First-principles data

Compound	Space group	Functional	Result
orthorhombic Al3Ga8In3	Immm	DFT (r2SCAN)	In 5s projected DOS at the Fermi level (states/eV per In atom) 0.12; In 5p projected DOS at the Fermi level (states/eV per In atom) 0.22; Ga 4s projected DOS at the Fermi level (states/eV per Ga atom) 0.091; Ga 4p projected DOS at the Fermi level (states/eV per Ga atom) 0.23; Al 3p projected DOS at the Fermi level (states/eV per Al atom) 0.19
orthorhombic ZnCu2Zr3	Cmmm	DFT (r2SCAN)	Zr 4d projected DOS at the Fermi level (states/eV per Zr atom) 0.92; Cu 3d projected DOS at the Fermi level (states/eV per Cu atom) 0.13; Zn 3d projected DOS at the Fermi level (states/eV per Zn atom) 0.014
orthorhombic In5Y2Ge	Pmmm	DFT (r2SCAN)	Y 4d projected DOS at the Fermi level (states/eV per Y atom) 0.41; In 5s projected DOS at the Fermi level (states/eV per In atom) 0.096; In 5p projected DOS at the Fermi level (states/eV per In atom) 0.24; Ge 4s projected DOS at the Fermi level (states/eV per Ge atom) 0.065; Ge 4p projected DOS at the Fermi level (states/eV per Ge atom) 0.27
orthorhombic Sn6NiLu2	Cmmm	DFT (r2SCAN)	Lu 5d projected DOS at the Fermi level (states/eV per Lu atom) 0.43; Lu 4f projected DOS at the Fermi level (states/eV per Lu atom) 0.002; Ni 3d projected DOS at the Fermi level (states/eV per Ni atom) 0.24; Sn 5s projected DOS at the Fermi level (states/eV per Sn atom) 0.036; Sn 5p projected DOS at the Fermi level (states/eV per Sn atom) 0.23
monoclinic Ba6Sb2PSe	P21/c	r²SCAN+rVV10	Ba 5d projected DOS at the Fermi level (states/eV per Ba atom) 0.40; Sb 5s projected DOS at the Fermi level (states/eV per Sb atom) 0.010; Sb 5p projected DOS at the Fermi level (states/eV per Sb atom) 0.084; P 3p projected DOS at the Fermi level (states/eV per P atom) 0.058; Se 4p projected DOS at the Fermi level (states/eV per Se atom) 0.035
cementite-type Pd3P	-	DFT (r2SCAN)	Pd 4d projected DOS at the Fermi level (states/eV per Pd atom) 0.23; P 3p projected DOS at the Fermi level (states/eV per P atom) 0.33
tetragonal Rh2WV	P4/mmm	DFT (r2SCAN)	V 3d projected DOS at the Fermi level (states/eV per V atom) 1.20; W 5d projected DOS at the Fermi level (states/eV per W atom) 0.80; Rh 4d projected DOS at the Fermi level (states/eV per Rh atom) 0.37
orthorhombic Ga3PtHf4	Pmm2	DFT (r2SCAN)	Hf 5d projected DOS at the Fermi level (states/eV per Hf atom) 0.73; Pt 5d projected DOS at the Fermi level (states/eV per Pt atom) 0.21; Ga 4s projected DOS at the Fermi level (states/eV per Ga atom) 0.010; Ga 4p projected DOS at the Fermi level (states/eV per Ga atom) 0.18
tetragonal InMg	I41/amd	DFT (r2SCAN)	In 5s projected DOS at the Fermi level (states/eV per In atom) 0.095; In 5p projected DOS at the Fermi level (states/eV per In atom) 0.46
monoclinic Zn3Ag8Sr3	C2/m	DFT (r2SCAN)	Sr 4d projected DOS at the Fermi level (states/eV per Sr atom) 0.56; Ag 4d projected DOS at the Fermi level (states/eV per Ag atom) 0.033; Zn 3d projected DOS at the Fermi level (states/eV per Zn atom) 0.005
tetragonal Pt2Ti2Ca	I4/mmm	DFT (r2SCAN)	Ca 3d projected DOS at the Fermi level (states/eV per Ca atom) 0.39; Ti 3d projected DOS at the Fermi level (states/eV per Ti atom) 0.71; Pt 5d projected DOS at the Fermi level (states/eV per Pt atom) 0.090
tetragonal Al2AgTa	P4/mmm	DFT (r2SCAN)	Ta 5d projected DOS at the Fermi level (states/eV per Ta atom) 0.46; Ag 4d projected DOS at the Fermi level (states/eV per Ag atom) 0.035; Al 3p projected DOS at the Fermi level (states/eV per Al atom) 0.13